First-principles data

## tetragonal CFe2RuZn (P4/mmm), [001] axis strained uniaxially by +2.4%
PBEsol results
strain energy per atom: 8.986 meV atom⁻¹
uniaxial stress (+ tensile, − compressive): 10.50 GPa